[r²SCAN] MgGeO₃ [Ibca, No. 73]: VB1–VB2 splitting at the VBM = 0.02 eV, smallest vertical gap to the next band up among states near the conduction band edge = 2.58 eV, minimum VB1–VB2 splitting over states near the VBM = 0.00 eV, magnitude of the exchange splitting of the conduction band edge = 0.00 eV, energy separation between the VBM and the opposite-spin valence band edge = 0.00 eV
[r2SCAN+rVV10] AlReSi [P4/nmm, No. 129]: VB1–VB2 splitting at the VBM = 0.13 eV, smallest vertical gap to the next band up among states near the conduction band edge = 1.45 eV, minimum VB1–VB2 splitting over states near the VBM = 0.09 eV, average effective mass of the heavier carrier = 0.52 mₑ, e–h directional contrast = 23.7